{"compound": "Cd2CoSn", "space_group": "P63/mmc", "method": "MACE-MPA-0 (machine-learned potential)", "remark": "without LO-TO splitting", "highest optical phonon frequency at Γ [cm⁻¹]": 179}
{"compound": "Co2AlSi", "space_group": "Fm-3m, #225", "system": "+1.6% (110) biaxial strain, out-of-plane dimension fixed", "method": "HISS", "remark": "without LO-TO splitting", "highest optical phonon frequency at Γ [cm⁻¹]": 370}
{"compound": "BN", "space_group": "F-43m, #216", "system": "+2.4% axial strain in the [001] direction", "expt.": "unstrained BN (zincblende, F-43m): band gap 6.4 eV (300 K, indirect)", "method": "hybrid DFT (HSE06)", "calculated Eg [eV]": 5.5}
{"compound": "ZrRu2TaN4", "space_group": "P2/m", "method": "DFT (PBEsol)", "enthalpy of formation [eV/atom]": -0.6}
{"compound": "HfNb2S6", "space_group": "P-31m", "method": "r2SCAN+D3(BJ)", "frequency of the lowest Γ-point optical mode (negative values denote imaginary frequencies) [cm⁻¹]": 92.63}
{"compound": "Pb3HgSe4", "space_group": "P4/mmm, #123", "method": "PET-OMat-S (machine-learned potential)", "GH [GPa]": 21.01, "E_VRH [GPa]": 54.75, "c11 [GPa]": 72.32, "c12 [GPa]": 42.86, "c13 [GPa]": 23.25, "c33 [GPa]": 93.62}
{"compound": "PtNiO4", "space_group": "P2/m, #10", "method": "vdW-DF-cx", "atomic volume [Å³/atom]": 11}
{"compound": "HfCoCuSi2", "space_group": "I-4m2, #119", "system": "using the HfRhCuSi2 cell parameters", "method": "DFT (r2SCAN)", "calculated Eg [eV]": 0.0}
{"compound": "Li2GaRhO4", "space_group": "P2/m", "method": "r2SCAN+D3(BJ)-ATM", "mean high-frequency relative permittivity": 4.641, "zero-frequency electronic refractive index (directional average)": 2.154}
{"compound": "HfSi5C6", "space_group": "R3", "system": "-1.5% biaxial strain in the (0001) plane", "method": "r2SCAN+D3(BJ)", "mean high-frequency relative permittivity": 7.850, "zero-frequency electronic refractive index (directional average)": 2.802, "birefringence n∥ − n⊥ relative to the optic axis": 0.087}
{"compound": "Cd4Zn4S5Se3", "space_group": "P3m1, #156", "method": "DFT (LDA)", "electron band mass [m_0]": 0.09}
{"compound": "MgLaScIn", "space_group": "Imm2, #44", "method": "DFT (r2SCAN)", "lattice constant a [Å]": 5.317, "b lattice parameter [Å]": 5.319, "cell length c [Å]": 7.535, "crystal density [g/cm^3]": 5.034, "mean nearest-neighbor separation [Å]": 3.258, "average bond length from In to its 8 closest atoms [Å]": 3.259}